Simulation summary

rhombohedral Ti₃Ni₄ in #148 was studied in DFT-r2SCAN, where its mean Bader basin volume (Ti) equals 9.6 Å³ and its mean Bader basin volume (Ni) equals 15.3 Å³.
YRu4P12 in Im-3 was studied in DFT-r2SCAN, where its mean Bader basin volume (Y) equals 14.8 Å³, its mean Bader basin volume (Ru) equals 15.1 Å³ and its mean Bader basin volume (P) equals 15.5 Å³.
Within DFT-r2SCAN, orthorhombic Fr₃AuSn₄ in #59 is found to have a mean Bader basin volume (Fr) of 48.8 Å³, a mean Bader basin volume (Au) of 33.9 Å³ and a mean Bader basin volume (Sn) of 44.2 Å³.
Within DFT-r2SCAN, Ag3GaAl2 in P21/m is found to have a mean Bader basin volume (Ag) of 19.0 Å³, a mean Bader basin volume (Ga) of 16.6 Å³ and a mean Bader basin volume (Al) of 13.0 Å³.
orthorhombic Cu₂SnS₃ in #44 was studied in DFT-r2SCAN, where its mean Bader basin volume (Cu) equals 13.9 Å³, its mean Bader basin volume (Sn) equals 19.1 Å³ and its mean Bader basin volume (S) equals 24.4 Å³.
rhombohedral Sb₂(SO₄)₃ in #167 was studied in DFT-r2SCAN, where its mean Bader basin volume (Sb) equals 19.0 Å³, its mean Bader basin volume (S) equals 3.6 Å³ and its mean Bader basin volume (O) equals 16.2 Å³.
Within DFT-r2SCAN, orthorhombic Ba₂Pd₃P in #25 is found to have a mean Bader basin volume (Ba) of 26.4 Å³, a mean Bader basin volume (Pd) of 25.2 Å³ and a mean Bader basin volume (P) of 23.4 Å³.
Within r²SCAN+U, rhombohedral Sc₃Np(BO₃)₄ in #146 is found to have a mean Bader basin volume (Sc) of 8.4 Å³, a mean Bader basin volume (Np) of 18.9 Å³, a mean Bader basin volume (B) of 1.5 Å³ and a mean Bader basin volume (O) of 14.2 Å³.
Within DFT-r2SCAN, tetragonal Mg₄Au₅Sb in #123 is found to have a mean Bader basin volume (Mg) of 5.7 Å³, a mean Bader basin volume (Au) of 27.8 Å³ and a mean Bader basin volume (Sb) of 23.1 Å³.
Within DFT-r2SCAN, orthorhombic ScTi₄N₆ in #63 is found to have a mean Bader basin volume (Sc) of 8.7 Å³, a mean Bader basin volume (Ti) of 7.4 Å³ and a mean Bader basin volume (N) of 12.1 Å³.
monoclinic CoCr(PO₄)₂ in #11 was studied in r²SCAN+U, where its mean Bader basin volume (Co) equals 8.0 Å³, its mean Bader basin volume (Cr) equals 7.9 Å³, its mean Bader basin volume (P) equals 2.7 Å³ and its mean Bader basin volume (O) equals 13.7 Å³.
trigonal Rb₂NbF₆ in #164 was studied in DFT-r2SCAN, where its mean Bader basin volume (Rb) equals 24.4 Å³, its mean Bader basin volume (Nb) equals 10.7 Å³ and its mean Bader basin volume (F) equals 15.3 Å³.
tetragonal Zr₅In₄Ga in #123 was studied in DFT-r2SCAN, where its mean Bader basin volume (Zr) equals 18.0 Å³, its mean Bader basin volume (In) equals 25.4 Å³ and its mean Bader basin volume (Ga) equals 21.2 Å³.
rhombohedral Ag₄MgO₆ in #166 was studied in DFT-r2SCAN, where its mean Bader basin volume (Ag) equals 19.3 Å³, its mean Bader basin volume (Mg) equals 4.6 Å³ and its mean Bader basin volume (O) equals 14.3 Å³.
Within DFT-r2SCAN, monoclinic Mo₃Al₄Ge₂ in #5 is found to have a mean Bader basin volume (Mo) of 21.1 Å³, a mean Bader basin volume (Al) of 8.9 Å³ and a mean Bader basin volume (Ge) of 18.2 Å³.
Within DFT-r2SCAN, NaBa3RuO6 in R-3c is found to have a mean Bader basin volume (Na) of 8.4 Å³, a mean Bader basin volume (Ba) of 23.6 Å³, a mean Bader basin volume (Ru) of 9.8 Å³ and a mean Bader basin volume (O) of 14.5 Å³.
tetragonal CaV₄O₉ in #85 was studied in r²SCAN+U, where its mean Bader basin volume (Ca) equals 11.4 Å³, its mean Bader basin volume (V) equals 8.0 Å³ and its mean Bader basin volume (O) equals 14.4 Å³.
ZnInAl in P21/m was studied in DFT-r2SCAN, where its mean Bader basin volume (Zn) equals 19.9 Å³, its mean Bader basin volume (In) equals 26.0 Å³ and its mean Bader basin volume (Al) equals 14.1 Å³.
monoclinic Rb₂Np₂PuSe₆ in #12 was studied in r²SCAN+rVV10, where its mean Bader basin volume (Rb) equals 29.6 Å³, its mean Bader basin volume (Np) equals 21.7 Å³, its mean Bader basin volume (Pu) equals 21.0 Å³ and its mean Bader basin volume (Se) equals 38.6 Å³.
monoclinic Sc₄Hf₂Al₃N₃ in #15 was studied in DFT-r2SCAN, where its mean Bader basin volume (Sc) equals 10.7 Å³, its mean Bader basin volume (Hf) equals 15.0 Å³, its mean Bader basin volume (Al) equals 26.3 Å³ and its mean Bader basin volume (N) equals 13.4 Å³.
monoclinic RbCuHfSe₃ in #11 was studied in r²SCAN+rVV10, where its mean Bader basin volume (Rb) equals 27.2 Å³, its mean Bader basin volume (Cu) equals 13.6 Å³, its mean Bader basin volume (Hf) equals 13.2 Å³ and its mean Bader basin volume (Se) equals 32.4 Å³.
Sc3MnNi8 in R3m was studied in DFT-r2SCAN, where its mean Bader basin volume (Sc) equals 10.5 Å³, its mean Bader basin volume (Mn) equals 13.2 Å³ and its mean Bader basin volume (Ni) equals 14.0 Å³.
Within r²SCAN+rVV10, triclinic ZnGa₂Te₂Se₂ in #1 is found to have a mean Bader basin volume (Zn) of 15.8 Å³, a mean Bader basin volume (Ga) of 16.2 Å³, a mean Bader basin volume (Te) of 38.0 Å³ and a mean Bader basin volume (Se) of 32.0 Å³.
monoclinic Ca₄Ir₈P₇ in #11 was studied in DFT-r2SCAN, where its mean Bader basin volume (Ca) equals 12.4 Å³, its mean Bader basin volume (Ir) equals 20.1 Å³ and its mean Bader basin volume (P) equals 15.7 Å³.
monoclinic C₈H₁₀Br₂MnN₄O₂ in #15 was studied in r²SCAN+rVV10, where its mean Bader basin volume (Mn) equals 11.3 Å³, its mean Bader basin volume (C) equals 9.0 Å³, its mean Bader basin volume (O) equals 18.6 Å³, its mean Bader basin volume (N) equals 13.4 Å³, its mean Bader basin volume (H) equals 4.6 Å³ and its mean Bader basin volume (Br) equals 39.8 Å³.
Within r²SCAN+rVV10, orthorhombic CsTl₃Po₂ in #71 is found to have a mean Bader basin volume (Cs) of 39.4 Å³, a mean Bader basin volume (Tl) of 35.7 Å³ and a mean Bader basin volume (Po) of 49.1 Å³.
orthorhombic Ba₂Pd₂Bi₃ in #63 was studied in r²SCAN+rVV10, where its mean Bader basin volume (Ba) equals 27.3 Å³, its mean Bader basin volume (Pd) equals 22.5 Å³ and its mean Bader basin volume (Bi) equals 35.5 Å³.
Within r²SCAN+rVV10, C24H38N6O4P2PdS4 in P-1 is found to have a mean Bader basin volume (N) of 15.6 Å³, a mean Bader basin volume (H) of 6.6 Å³, a mean Bader basin volume (Pd) of 19.5 Å³, a mean Bader basin volume (C) of 9.2 Å³, a mean Bader basin volume (P) of 4.6 Å³ and a mean Bader basin volume (O) of 14.1 Å³.
orthorhombic Ca₂In₃Ge₂ in #65 was studied in DFT-r2SCAN, where its mean Bader basin volume (Ca) equals 14.9 Å³, its mean Bader basin volume (In) equals 30.4 Å³ and its mean Bader basin volume (Ge) equals 28.1 Å³.
monoclinic Mg₄IrIn in #15 was studied in DFT-r2SCAN, where its mean Bader basin volume (Mg) equals 8.6 Å³, its mean Bader basin volume (Ir) equals 40.0 Å³ and its mean Bader basin volume (In) equals 53.5 Å³.
Within DFT-r2SCAN, tetragonal KCO in #139 is found to have a mean Bader basin volume (K) of 19.3 Å³, a mean Bader basin volume (C) of 10.8 Å³ and a mean Bader basin volume (O) of 17.0 Å³.
rhombohedral BaMgAg₂ in #160 was studied in DFT-r2SCAN, where its mean Bader basin volume (Ba) equals 34.0 Å³, its mean Bader basin volume (Mg) equals 14.7 Å³ and its mean Bader basin volume (Ag) equals 33.9 Å³.